{"compound": "AlCuAgPt", "space_group": "Pmmm", "method": "PET-MAD-S 1.6 (machine-learned potential)", "lowest q = 0 optical phonon frequency ν_opt (minus sign if imaginary) [cm^-1]": 86.97}
{"compound": "SnCuHf", "space_group": "P-62m", "method": "PET-OMat-S (machine-learned potential)", "lowest q = 0 optical phonon frequency ν_opt (minus sign if imaginary) [cm^-1]": 46.13}
{"compound": "MgRh6Pt", "space_group": "C2/m", "method": "PET-OMat-S (machine-learned potential)", "lowest q = 0 optical phonon frequency ν_opt (minus sign if imaginary) [cm^-1]": 117.2}
{"compound": "CuPd3Fe", "space_group": "Cmcm", "method": "PBEsol", "lowest q = 0 optical phonon frequency ν_opt (minus sign if imaginary) [cm^-1]": 98.99}
{"compound": "CuSrS2", "space_group": "P4/mmm", "method": "SevenNet-0 (machine-learned potential)", "lowest q = 0 optical phonon frequency ν_opt (minus sign if imaginary) [cm^-1]": 67.41}
{"compound": "TlZn2Au8", "space_group": "C2/m", "method": "r2SCAN", "lowest q = 0 optical phonon frequency ν_opt (minus sign if imaginary) [cm^-1]": 20.73}
{"compound": "NiZrSi3", "space_group": "Cmmm", "method": "PBEsol", "lowest q = 0 optical phonon frequency ν_opt (minus sign if imaginary) [cm^-1]": 85.02}
{"compound": "SnAu4K4Ge", "space_group": "C2", "method": "PET-MAD-S 1.6 (machine-learned potential)", "lowest q = 0 optical phonon frequency ν_opt (minus sign if imaginary) [cm^-1]": 43.50}